r²SCAN+rVV10 run on bare TiN(100), reaction [C4H9S]* + RuCpEt(CO)2 → [C4H9S]Ru(C5H5)Et(CO)* + CO (RuCpEt(CO)2 = dicarbonyl(cyclopentadienyl)(ethyl)ruthenium) at a full inhibitor layer of butanethiol (bound by BuSH → C4H9S* + ½ H2; 5.6 per nm²), less one molecule per cell,, 1.78 nm² cell (remark: not checked against measurements; its electronic state is in doubt; other bonds change too; the reference layer relaxed to a lower form) finished: reaction energy (from the separated reactants to the adsorbed products) = 1.83 eV
transition-state theory on ωB97M-V//r²SCAN+rVV10 run on amorphous HfO2 with 6.7 OH per nm², HfCl4 adsorbed on a full inhibitor layer of 1,2,4-triazole (bound by triazole + OH* → C2H2N3* + H2O; 4.2 per nm²), less one molecule per cell,, 1.19 nm² cell, gas at 10 Pa (remark: not checked against measurements; one patch of a glass that a learned potential made; the adsorbed precursor has a lower state, perhaps behind a barrier; with estimated vibrations) finished: log10 of the equilibrium fractional coverage by the intact molecule, ignoring reactions (250 °C) = 0.0
HSE06-D3(BJ)//r²SCAN+rVV10 run on amorphous SiO2 with 4.1 OH per nm², carrying the product of O-H* + WCl5 → O-WCl4* + HCl, reaction WCl4* + H2 → WHCl3* + HCl, 1.45 nm² cell (remark: not checked against measurements; one patch of a glass that a learned potential made; the precursor's own reaction is doubtful; the saddle may be that of another motion; the slab has a lower form) finished: activation barrier (from the adsorbed state) = 0.99 eV, transition-state energy (relative to the separated reactants) = 0.90 eV
transition-state theory on rev-vdW-DF2//r²SCAN+rVV10 run on clean (0001) surface of ruthenium, (cyclopentadienyl)tris(dimethylamido)hafnium adsorbed on a full inhibitor layer of 1-octanethiol (bound by OctSH → C8H17S* + ½ H2; 5.7 per nm²), 1.57 nm² supercell, gas pressure 10 Pa (remark: not checked against measurements; with estimated vibrations) finished: log10 of the equilibrium fractional coverage by the intact molecule, ignoring reactions (250 °C) = -11.9